Calculated properties

Calculations on A15-type V3Ge (+2.4% [001]/[110] shear strain) with HSEsol yield an average DOS within approximately ±0.2 eV of the Fermi level of 0.900 states/eV per atom, a strain energy per atom of -0.477 meV/atom and a shearing stress of 0.946 GPa.
With MGGAC, we obtain for Sb3Te2 in R-3m an average DOS within approximately ±0.2 eV of the Fermi level of 0.514 states/eV per atom.
Calculations on ZrGaAl2 in I4/mmm (at 20 gigapascals) with rVV10 yield an average DOS within approximately ±0.2 eV of the Fermi level of 0.295 states/eV per atom and an average Fermi velocity of 6.716 10⁵ m/s.
With PBEsol, we obtain for Hf2TiC3 in I4/mmm (same cell size and shape as Hf2ZrC3) an average DOS within approximately ±0.2 eV of the Fermi level of 0.147 states/eV per atom, a Drude plasma energy ħω_p averaged over directions of 3.156 eV, an in-plane Drude plasma frequency of 3.124 eV, an ω_p ∥ c of 3.219 eV, a ρ × λ (directional average) of 29.09 10⁻¹⁶ Ω m² and a (ρλ)_ab of 29.66 10⁻¹⁶ Ω m².
With r2SCAN, we obtain for AgAl6 in C2/m an average DOS within approximately ±0.2 eV of the Fermi level of 0.366 states/eV per atom.
Calculations on LaAg4In in Cmmm with PBEsol yield an average DOS within approximately ±0.2 eV of the Fermi level of 0.493 states/eV per atom, an isotropic shear modulus μ (Hill approximation) of 34.37 GPa, an aggregate Young's modulus Y (VRH) of 91.34 GPa, a Drude plasma energy ħω_p averaged over directions of 4.630 eV, a ρ × λ (directional average) of 14.54 10⁻¹⁶ Ω m² and a ν_VRH of 0.329.
With rVV10, we obtain for WOBr3 (tungsten oxytribromide) in C2/m (uniaxial [100] strain of -1%) an average DOS within approximately ±0.2 eV of the Fermi level of 0.971 states/eV per atom.
Calculations on Hf2TiZrN4 in P2/m with TM yield an average DOS within approximately ±0.2 eV of the Fermi level of 0.362 states/eV per atom.
With BEEF-vdW, we obtain for NbPt3 in Pm-3m (+0.5% biaxial strain in the (001) plane) an average DOS within approximately ±0.2 eV of the Fermi level of 1.459 states/eV per atom, an average Fermi velocity of 2.225 10⁵ m/s, a strain energy per atom of 0.684 meV/atom and a mean biaxial stress (tension positive) of 1.359 GPa.
Calculations on In3Al2P4Sb in R3m with optB86b-vdW yield an average DOS within approximately ±0.2 eV of the Fermi level of 0.058 states/eV per atom.
With r²SCAN-L, we obtain for FeS (ferrous sulfide) in P4/nmm (uniaxial [100] strain of -2%) an average DOS within approximately ±0.2 eV of the Fermi level of 0.493 states/eV per atom and an average Fermi velocity of 3.269 10⁵ m/s.
Calculations on NiAl4Ge in P4/mmm with HSE06 yield an average DOS within approximately ±0.2 eV of the Fermi level of 0.250 states/eV per atom.
Calculations on Mo4AlSiN2 in P-6m2 with r2SCAN yield an average DOS within approximately ±0.2 eV of the Fermi level of 0.821 states/eV per atom.
Calculations on BaInAu2Zn in I-4m2 with HSE12s+SOC yield an average DOS within approximately ±0.2 eV of the Fermi level of 0.441 states/eV per atom.